With rev-vdW-DF2, we obtain for the band of the C-C stretch of CH bonded to two C (mixed with the antisymmetric deformation of CH3 bonded to C; bend of CH bonded to two C; the lower in wavenumber of 2 such; one mode per cell) at the reacting site after the step O-H* + Hf(MeCp)2Me(OMe) → O-Hf(MeCp)2(OMe)* + CH4 on hydroxylated α-Al2O3(0001) (15.3 bridging OH/nm²) (1.4 nm² surface cell) (remark: the product may have lower forms) a mean bond distance of the stretching bonds of 1.399 Å.

Calculations on an antimony adatom on gold (111) with r²SCAN+rVV10 yield a nearest-neighbor Au distance at the lowest-energy site of 2.64 Å, an adsorption height at the most stable site, measured from the clean surface's topmost atom of 1.93 Å, a Bader charge q in the most favorable site of 0.53 e, a magnitude of the adatom's Hirshfeld magnetic moment (spin only) at the lowest-energy site of 0.00 μ_B and an energy of the hcp hollow relative to the fcc hollow of 0.161 eV.